DFT results

With optB86b-vdW, we obtain for HfPtSe8SnTi (P2/m, no. 10) (remark: doubtful: it includes the strain energy of another functional's geometry) a ΔH_mix relative to Hf2SnPtSe8 (P2/m) and Ti2SnPtSe8 (P2/m) of -1.059 meV/atom.